Computed values

Compound & Space group & System & Method & Remark & Formation energy [eV] \\
\hline
Pt5AlSn & P4/mmm & neutral Sn-on-Pt antisite (11-fold site), 28-atom cell, from the pure elements & rSCAN & doubtful: it includes the strain energy of another functional's geometry & 0.01 \\